[r²SCAN] BrIn (Fm-3m): total magnetic moment per atom = 0.00 μ_B/atom
[r²SCAN] AlCs2F6K (P-1): V/N = 18.2 Å³/atom
[r²SCAN] Cr4LiMoS8 (P2/m): calculated Eg^dir = 0.92 eV
[HSE] Li3Lu3O12Te2 (P1): calculated band gap = 5.57 eV
[r²SCAN] Cs3Er2Sb3 (Pmmn): formation energy from the elements = -0.84 eV per atom
[G₀W₀@r2SCAN] F6MgSi (I4/m): calculated difference between the direct and fundamental G0W0 band gaps without excitonic effects = 0.00 eV
[r2SCAN0] BeCl2 (Pn-3m): calculated Eg^dir = 8.92 eV, mass density = 1.03 g/cm3; vs measured: BeCl2 (orthorhombic, Ibam): density = 1.899 g/cm³ (298 K)
[r²SCAN] Cl4CsLi2Tl (I422): formation energy from the elements = -1.83 eV per atom
[r2SCAN+rVV10] Na2Zn3Te4 (Ibam): formation energy from the elements = -0.64 eV per atom
[r²SCAN] HfZr2TaAl3 (P-6m2): formation energy from the elements = -0.40 eV per atom
[HSE06+D3] BiCmBr6 (R3): maximum on-site magnetic moment = 6.77 μB, Js = 0.30 T, ferromagnetic stabilization energy relative to the lowest competing magnetic order = 0.0 meV per magnetic atom
[r2SCAN+rVV10] CuMgS3Sc (R3m): thermal pressure coefficient at room temperature (r2SCAN) = 3.33 MPa/K
[r2SCAN+U] FMnO3Ta (P41): calculated band gap = 2.70 eV
[r2SCAN+rVV10] Ge2Rb3Sb4Zn6 (I4/mmm): total magnetic moment per atom = 0.00 μ_B/atom
[the learned potential PET-OMATPES, at its own relaxed structure and not DFT's] AlGaNi (F-43m): MLIP-relaxed volume = 14.78 Å³/atom, MLIP formation energy (MLIP-relaxed structures) = -0.408 eV per atom, formation energy with respect to competing phases, with relaxations and energies from the same ML interatomic potential = 62 meV atom⁻¹
[HSE] GeLi2O4Zn (I-4): V/N = 10.9 Å³/atom